PtSSe in P3m1 by rev-vdW-DF2 => near-Fermi-level density of states (DOS, window half-width ≈ 0.4 eV) 0.226 states/eV per atom
AlTaSi in P3_212 by DFT (LDA) => calculated energy band gap 0.0 eV
Ag2LiSi in Fm-3m, cell parameters taken from LiCu2Si by DFT-HSE06 => calculated energy band gap 0.0 eV
HfIn2N3 in P-3m1 by DFT-HSE06 => cell volume per atom 12 Å3/atom